DFT results

CuHg2GaSe4 [No. 121] was studied in the study of doping limits (r2SCAN, against HSE06's band edges), where its CBM energy minus n-type Fermi-level pinning energy equals -0.36 eV, its p-type dopability limit above the valence band edge equals 0.28 eV and its max(n-type doping limit below CBM, p-type doping limit above VBM) equals 0.28 eV.
Rb2SnTe5 [No. 140] was studied in the study of doping limits (r2SCAN+rVV10, against HSE06's band edges), where its CBM energy minus n-type Fermi-level pinning energy equals 0.01 eV.
BaTiN2 [No. 14] was studied in the study of doping limits (r2SCAN, against HSE06's band edges), where its CBM energy minus n-type Fermi-level pinning energy equals -0.91 eV.
Within the study of doping limits (r2SCAN, against HSE06's band edges), wurtzstannite Cu2ZnGeS4 is found to have a CBM energy minus n-type Fermi-level pinning energy of 0.91 eV, a p-type dopability limit above the valence band edge of 0.20 eV and a max(n-type doping limit below CBM, p-type doping limit above VBM) of 0.91 eV.